Relaxed structures from a DFT study of the reaction CCl4(g) → CCl3* + Cl* (dissociative adsorption; CCl3 goes to the As atom and Cl to the Ga atom) at two bonded surface atoms (bare Ga and bare As) on clean GaAs(111)A-2×2

They can include metastable forms and reference structures, such as a clean host or a free molecule. Learned potentials proposed many of the starting structures, and made any amorphous part.

A slab (As48CCl4Ga45H9), relaxed in r2SCAN+rVV10 with the first 33 atoms held:
107
Lattice="13.834 0 0 6.917 11.9806 0 0 0 30" pbc="T T F"
H 6.917 0 6
H 3.458 1.997 6
H 10.375 1.997 6
H 13.834 3.994 6
H 3.459 5.99 6
H 10.376 5.99 6
H 6.917 7.987 6
H 10.376 9.984 6
H 17.293 9.984 6
As 0 0 7.53
As 6.917 0 7.53
As 3.458 1.997 7.53
As 10.375 1.997 7.53
As 6.917 3.994 7.53
As 13.834 3.994 7.53
As 3.459 5.99 7.53
As 10.376 5.99 7.53
As 6.917 7.987 7.53
As 13.834 7.987 7.53
As 10.376 9.984 7.53
As 17.293 9.984 7.53
Ga 2.306 0 8.345
Ga 9.223 0 8.345
Ga 5.764 1.997 8.345
Ga 12.681 1.997 8.345
Ga 2.306 3.994 8.345
Ga 9.223 3.994 8.345
Ga 5.764 5.99 8.345
Ga 12.681 5.99 8.345
Ga 9.223 7.987 8.345
Ga 16.14 7.987 8.345
Ga 5.764 9.984 8.345
Ga 12.681 9.984 8.345
As 2.36 0 10.796
As 9.221 0.002 10.768
As 5.734 1.953 10.795
As 12.655 2.042 10.793
As 9.277 3.994 10.794
As 16.139 3.996 10.767
As 12.652 5.945 10.795
As 5.736 6.038 10.794
As 9.221 7.989 10.767
As 16.192 7.988 10.797
As 5.736 9.937 10.794
As 12.654 10.033 10.793
Ga 1.144 1.98 11.564
Ga 8.057 2.015 11.565
Ga 4.63 3.995 11.565
Ga 8.058 5.975 11.563
Ga 14.975 6.007 11.566
Ga 11.549 7.991 11.559
Ga 8.059 10.001 11.565
Ga 14.975 9.968 11.565
Ga 18.466 11.979 11.561
Ga 11.53 3.991 11.719
Ga 4.612 7.985 11.723
Ga 11.528 11.979 11.723
As 1.16 2.01 14.018
As 8.075 1.986 14.017
As 4.596 3.994 14.018
As 8.078 6.002 14.013
As 14.992 5.979 14.019
As 11.513 7.989 14.01
As 8.077 9.971 14.018
As 14.992 9.999 14.019
As 18.43 11.978 14.013
As 4.612 0 14.141
As 11.529 3.988 14.133
As 4.613 7.986 14.142
Ga 13.833 0.001 14.796
Ga 6.916 3.996 14.801
Ga 13.831 7.989 14.797
Ga 6.941 0.004 14.93
Ga 3.447 2.017 14.926
Ga 10.361 1.972 14.92
Ga 13.856 3.993 14.927
Ga 10.37 6.007 14.911
Ga 17.278 5.969 14.926
Ga 6.945 7.985 14.925
Ga 10.364 9.961 14.925
Ga 17.281 10.003 14.922
As 13.828 0.006 17.296
As 6.913 4.002 17.294
As 13.827 7.993 17.297
Ga 2.48 0.003 17.44
As 7.202 0.006 17.418
As 10.223 1.744 17.397
Ga 5.672 1.852 17.445
Ga 12.584 2.155 17.442
As 3.309 2.253 17.412
As 14.12 3.998 17.417
As 17.137 5.743 17.416
Ga 12.586 5.838 17.436
Ga 5.666 6.146 17.442
As 10.231 6.255 17.378
As 7.2 7.99 17.417
Ga 16.313 7.991 17.441
As 10.221 9.733 17.413
Ga 19.504 9.836 17.441
Ga 12.585 10.141 17.442
As 17.142 10.24 17.411
Ga 9.399 4.004 17.47
Cl 9.384 3.685 20.49
Cl 8.366 6.401 20.56
Cl 11.132 5.87 21.24
C 9.47 5.264 21.335
Cl 9.018 5.024 23.028

A slab (As48CCl4Ga45H9), relaxed in r2SCAN+rVV10 with the first 33 atoms held:
107
Lattice="13.834 0 0 6.917 11.9806 0 0 0 30" pbc="T T F"
H 6.917 0 6
H 3.458 1.997 6
H 10.375 1.997 6
H 13.834 3.994 6
H 3.459 5.99 6
H 10.376 5.99 6
H 6.917 7.987 6
H 10.376 9.984 6
H 17.293 9.984 6
As 0 0 7.53
As 6.917 0 7.53
As 3.458 1.997 7.53
As 10.375 1.997 7.53
As 6.917 3.994 7.53
As 13.834 3.994 7.53
As 3.459 5.99 7.53
As 10.376 5.99 7.53
As 6.917 7.987 7.53
As 13.834 7.987 7.53
As 10.376 9.984 7.53
As 17.293 9.984 7.53
Ga 2.306 0 8.345
Ga 9.223 0 8.345
Ga 5.764 1.997 8.345
Ga 12.681 1.997 8.345
Ga 2.306 3.994 8.345
Ga 9.223 3.994 8.345
Ga 5.764 5.99 8.345
Ga 12.681 5.99 8.345
Ga 9.223 7.987 8.345
Ga 16.14 7.987 8.345
Ga 5.764 9.984 8.345
Ga 12.681 9.984 8.345
As 2.359 0.001 10.796
As 9.223 0.001 10.766
As 5.735 1.95 10.793
As 12.654 2.043 10.794
As 9.276 3.994 10.794
As 16.139 3.994 10.767
As 12.654 5.945 10.793
As 5.737 6.037 10.795
As 9.223 7.988 10.767
As 16.193 7.988 10.795
As 5.738 9.935 10.792
As 12.655 10.031 10.794
Ga 1.142 1.981 11.565
Ga 8.057 2.014 11.562
Ga 4.63 3.993 11.564
Ga 8.06 5.974 11.565
Ga 14.977 6.008 11.564
Ga 11.548 7.988 11.563
Ga 8.06 10.001 11.565
Ga 14.978 9.969 11.565
Ga 18.467 11.977 11.559
Ga 4.611 0 11.722
Ga 11.529 3.995 11.72
Ga 4.611 7.986 11.722
As 1.16 2.01 14.02
As 8.076 1.985 14.012
As 4.597 3.994 14.017
As 8.079 6.004 14.017
As 14.994 5.979 14.018
As 11.514 7.987 14.015
As 8.078 9.971 14.019
As 14.994 9.999 14.018
As 18.433 11.979 14.009
As 4.612 0.001 14.14
As 11.528 3.997 14.136
As 4.611 7.988 14.14
Ga -0.001 -0.001 14.799
Ga 6.918 3.994 14.797
Ga 13.833 7.989 14.795
Ga 6.943 0.003 14.927
Ga 3.447 2.018 14.925
Ga 10.366 1.974 14.91
Ga 13.857 3.995 14.925
Ga 3.447 5.969 14.923
Ga 10.365 6.014 14.928
Ga 6.943 7.985 14.925
Ga 10.365 9.962 14.923
Ga 17.281 10.007 14.923
As 13.831 0 17.301
As 6.912 3.995 17.293
As 13.832 7.99 17.295
As 7.208 0.004 17.417
As 10.223 1.726 17.374
Ga 5.672 1.844 17.444
Ga 12.581 2.146 17.434
As 3.309 2.246 17.413
As 14.117 3.993 17.416
As 17.141 5.736 17.411
Ga 12.587 5.84 17.438
Ga 5.671 6.144 17.44
As 10.227 6.238 17.407
As 7.207 7.986 17.414
Ga 16.316 7.985 17.439
As 10.227 9.729 17.411
Ga 5.675 9.828 17.441
Ga 12.59 10.14 17.44
As 17.146 10.235 17.414
Ga 9.399 11.977 17.44
Ga 9.405 3.98 17.469
Cl 11.821 3.727 20.455
Cl 8.915 3.855 20.473
Cl 10.272 1.418 21.258
C 10.354 3.178 21.299
Cl 10.377 3.752 22.968
